Simulation summary

Calculations on Mn on B's site in BN (space group F-43m) (charge -1, spin 5/2, about Td symmetry, nucleus: B with 4 N at 1.56 to 1.57 Å, 4.42 Å from the atom with the most spin, mean of 12 alike) with HSE06 hybrid DFT yield a quadrupole coupling eQVzz/h of ¹¹B of -0.14 MHz and a net spin on the atom (in its Voronoi cell) of 0.001 electrons.